Simulation summary

NiAu3 [P4/mmm], (110) surface, 6.1 Å film by DFT-HSE06 (remark: doubtful: it includes the strain energy of another functional's geometry) -> surface energy 1.21 J m⁻²
titanium rhodium silicide (TiRhSi) [Pnma, orthorhombic], (100) surface plane, d_slab = 9.3 Å by DFT-r2SCAN -> surface energy 2.51 J m⁻²